Compound; Case; Theory; Remark; Hirshfeld atomic spin moment, Y [Bohr magnetons]; M_tot [Bohr magnetons]
isolated Y adatom on free-standing graphene containing a Stone-Wales defect; where the adatom comes to rest; r2SCAN+rVV10; "the atom heals the defect; the spin state depends on the k-mesh"; 1.48; 2.98